Crystal, Space group, System, Method, Remark, Result
TiNbWAl5, P4/mmm, "Ta substituting for W, 1 in 4", MACE-MPA-0 (machine-learned potential), -, substitution energy E_sub -0.78 eV
Mg3AgZn8, P3m1, "neutral Mg vacancy (next to 4 Mg and 12 Zn), 36-atom cell, from the pure elements", HSE06 hybrid DFT, doubtful: it includes the strain energy of another functional's geometry, formation enthalpy 1.09 eV
SrMn2F6, P-31m, "(10-11) surface, 10.5 Å film", r2SCAN+rVV10, doubtful: it includes the strain energy of another functional's geometry, γ_surf 0.57 J m⁻²
red lead (Pb3O4), -, "B atom occupying an O lattice site (B_O) (site 1 of 2), 1 in every 16 substituted", r2SCAN meta-GGA, -, total magnetization of the cell 1 μB
Pt4NiCuAl9, P1, "neutral Pt vacancy (site 4 of 4), 45-atom cell, from the pure elements", r2SCAN meta-GGA, -, formation enthalpy 3.76 eV
Cu12AlAg3, "Immm, orthorhombic", -, EAM (force field), doubtful: it relaxed to a cell whose proportions differ from the given one's by over 8%, elastic Debye temperature θ_D 237.0 K
Sc5Ag4Tl, "P4/mmm, tetragonal", -, r2SCAN meta-GGA, -, cell parameter a 3.442 Å; lattice constant c 17.39 Å; D_calc 6.938 g/cm^3; average nearest-neighbor distance 2.976 Å; average distance d_avg from Tl to the 14 nearest atoms 3.273 Å
Hf2PdP2, "P63/mmc, hexagonal", "(11-20) facet, 7.8 Å thin film", r2SCAN meta-GGA, -, average nearest-neighbor distance 2.466 Å; extent of the slab's atomic coordinates along the surface normal 7.255 Å; smallest interatomic separation 2.273 Å